Simulation summary

the gas-phase reaction Hf(CH3O)(MeCp)2(CH3) + SiH3OSiOSiH3 → Hf(Si(CH3)(OSiH3)2)(CH3O)(MeCp)2 (second reactant: a molecular model of a twofold Si, which is a silylene; surface modeled: silica) was studied in ωB97X-D3(BJ), where its Hf-C distance (broken bond, in the product) equals 3.95 Å, its Hf-C Mayer bond order (broken bond, in the product) equals 0.00, its Hf-Si distance (new bond in the product) equals 2.69 Å, its Hf-Si Mayer bond order (new bond in the product) equals 0.81, its Si-C distance (new bond in the product) equals 1.88 Å and its Si-C Mayer bond order (new bond in the product) equals 1.17.